Computed values

According to HSE06, substitutional Sc (Sc<sub>C</sub>) in C [Fd-3m] (charge 0, spin 1/2, about Cs symmetry, nucleus: C with 4 C at 1.49 to 1.58 Å and 1 Sc at 2.45 Å, 1.49 Å from the atom with the most spin, mean of 4 alike) has an isotropic HFCC for ¹³C of -12.8 MHz, a ¹³C anisotropic hyperfine parameter b (A∥ = a + 2b) of 1.37 MHz, a spin-up minus spin-down electron count in the atom's Voronoi cell of 0.001 electrons, a s-projected spin magnetization within the atom's PAW sphere of -0.002 electrons and a site-projected net spin of p character (PAW sphere) of -0.005 electrons.
According to r2SCAN, the B-Ge pair (B<sub>Si</sub>–Ge<sub>Si</sub>) in low quartz (SiO<sub>2</sub>) (total magnetization (μB): 1 for q = 0, 0 for q = -1) (remark: this method missed its lab check) has a (1-/0) CTL above the VBM of 1.05 eV and a (1-/0) CTL below the CBM of 5.56 eV.
According to rev-vdW-DF2, adsorbed cyclo[CH<sub>2</sub>CH<sub>2</sub>CH<sub>2</sub>CH<sub>2</sub>CH<sub>2</sub>CH] on TiSi<sub>2</sub>(131) in the C54 structure with Si/Ti termination (lattice axes ordered a < b < c) has an adsorbate net charge from Bader charge analysis of -0.62 e, a ΔΦ<sub>ads</sub> at an area of 1.11 nm² per adsorbate of -0.58 eV and a harmonic ν<sub>max</sub> of the adsorbate of 2973 cm⁻¹.
According to RPBE//r2SCAN+rVV10, the reaction Si(SiH3)4(g) + H* → Si(SiH3)3* + SiH4(g) (exchange with a surface group; the two bonds swap partners) at a surface Ge atom on H-covered Ge(001)-2×1 (2.56 nm² cell) (remark: not checked against measurements) has an adsorption energy of the reactant before it reacts (negative values mean binding) of 0.47 eV and a reaction energy from separated reactants to separated products of 0.16 eV.